Simulation summary

DFT-r2SCAN run on Ca3LaGe2 (Pmc2_1, No. 26), (110)-oriented surface, 4.2 Å thin film finished: electron work function = 2.66 eV